First-principles data

compound & symmetry & system & theory & remark & result \\
\hline
tetragonal Ir₈Cu & No. 139 & - & LDA (VWN) & - & density of electronic states g(E) within roughly 0.2 eV on either side of the Fermi level 1.133 states/eV per atom \\
monoclinic Mn₃Zn₂Ga₂ & No. 12 & - & PET-OMat-S (machine-learned potential) & - & lowest zone-center optical phonon frequency (negative if imaginary) 100.1 cm^-1 \\
GaAlPAs & P3m1 & Te substituting for P, 1 in 9 & mTASK & - & theoretical largest energy gap near the Fermi level 1.955 eV; theoretical energy gap between occupied and unoccupied states 0.000 eV \\
orthorhombic strontium scandate (SrSc₂O₄) & No. 63 & neutral Vac_Sc, 42-atom cell, from the pure elements & LDA & doubtful: it includes the strain energy of another functional's geometry & E_f 13.71 eV \\
AlB2-type ZrB2 & P6/mmm & Nb substituting for Zr, 1 in 8 & r²SCAN+SOC & - & substitution energy E_sub 0.93 eV \\
hexagonal WMo₂VTe₈ & No. 187 & Nb_W, 1 in 4 & vdW-DF2 & doubtful: it includes the strain energy of another functional's geometry & substitution energy E_sub -1.24 eV \\
tetragonal Mg₂AgInS₄ & No. 121 & - & r2SCAN & - & enthalpy of formation -1.13 eV/atom \\
triclinic InAl₅P₂As₄ & No. 1 & neutral In_Al (site 4 of 5), 24-atom cell, from the pure elements & PBEsol & - & E_f 0.61 eV \\
trigonal Ta₄V₂C₃ & No. 156 & neutral Va_C (site 2 of 3), 36-atom cell & r2SCAN & - & average outward breathing displacement of the defect's nearest neighbours 0.038 Å; largest displacement of a host atom 0.078 Å \\
Nb2CrPt9 & P4/mmm & - & PBEsol+DMFT & - & maximum dynamically screened moment of a d shell in the paramagnetic state 4.219 μ_B; maximum short-time (τ = 0) d-shell moment 4.322 μ_B \\
cubic LiScAuAl (110) & No. 216 & 4.5 Å film & WC & - & ionization potential 3.48 eV \\
IrCuAl2 & Cmme & Ga substituting for Al (14-fold site), 1 in 24 & PBEsol & - & substitution energy E_sub 0.67 eV \\